The neutral arsenic vacancy (V_As) (site 2 of 2) in TaNb5As2P4 (space group Cm) (36-atom host supercell) was studied in r2SCAN+SOC, where its density of states within about 0.4 eV of the Fermi energy equals 0.334 states/eV per atom. Ti5V8 (space group R-3m) was studied in DFT (r2SCAN), where its density of states within about 0.4 eV of the Fermi energy equals 1.640 states/eV per atom.